Simulation summary

r2SCAN predicts that a neutral Va(Fe) center in murashkoite (FeP) (supercell size: 32 atoms, chemical potential limit: Fe-rich) (remark: doubtful: it includes the strain energy of another functional's geometry) has a formation energy E_f of 1.46 eV. r2SCAN+D3(BJ) predicts that a neutral Va(Mo) center (next to 3 Se and 3 Te) in Mo2Se3Te [P3m1, no. 156] (24-atom simulation cell, with respect to the elemental phases) has a formation energy E_f of 4.03 eV. MACE-MPA-0 (machine-learned potential) predicts that a neutral As interstitial in CoCdAs [P4/nmm] (24-atom cell, from the pure elements) has a formation energy E_f of 2.43 eV. PBE predicts that a neutral Mg(Tl) center (site 1 of 2) in Mg3Hf3Tl2 [Amm2, no. 38] (32-atom simulation cell, with respect to the elemental phases) (remark: doubtful: it includes the strain energy of another functional's geometry) has a formation energy E_f of 0.21 eV. PET-OMat-S+D3(BJ) (machine-learned potential) predicts that a neutral Ga(P) center in GaP (supercell size: 32 atoms, chemical potential limit: Ga-rich) has a formation energy E_f of 1.82 eV. r2SCAN gives a neutral Zn vacancy (next to 3 Se and 1 Te) in Hg3Zn2SeTe4 [Cm] (30-atom cell, from the pure elements) a formation energy E_f of 1.85 eV. BLYP gives a neutral B(i) center in wurtzite BN (supercell size: 36 atoms, chemical potential limit: N-rich) (remark: doubtful: it includes the strain energy of another functional's geometry) a formation energy E_f of 15.11 eV. LDA predicts that a neutral In(Sb) center in InAlPSb [Pmm2, no. 25] (32-atom simulation cell, with respect to the elemental phases) (remark: doubtful: it includes the strain energy of another functional's geometry) has a formation energy E_f of 1.56 eV. r2SCAN predicts that a neutral O vacancy (site 6 of 8) in Mg2InAl3O8 [Cm] (56-atom cell, from the pure elements) has a formation energy E_f of 5.67 eV. rVV10 predicts that a neutral Va(Si) center (next to 5 Si and 5 W) in W2GeSi3 [Amm2, no. 38] (36-atom simulation cell, with respect to the elemental phases) (remark: doubtful: it includes the strain energy of another functional's geometry) has a formation energy E_f of 1.91 eV. LAK gives a neutral Va(Cd) center in a sheet of CdF2 (supercell size: 36 atoms, chemical potential limit: F-rich) (remark: doubtful: it includes the strain energy of another functional's geometry) a formation energy E_f of 1.96 eV. MACE-MPA-0+D3(BJ) (machine-learned potential) predicts that a neutral H interstitial in Zr3GeO8 [Cmmm] (24-atom cell, from the pure elements) has a formation energy E_f of -0.68 eV.